Simulation summary

Within r2SCAN0, the barium palladium aluminum oxide Ba7PdAl16O32 [P1] (remark: the magnetic order is undecided) is found to have a magnetic moment per atom of 0.04 Bohr magnetons per atom.

Within HSE06, pyrochlore Sn2Lu2O7 is found to have a calculated electronic band gap of 4.42 eV.

Within r2SCAN+rVV10, the barium calcium aluminum fluoride BaCaAlF7 [P2/c] is found to have an elastic shear modulus of 32 GPa and a Young's modulus (Y) of 83 GPa.

BiSb3S6 [Pmc21] was studied in G0W0 from r2SCAN, where its bandgap calculated with G0W0 equals 1.84 eV.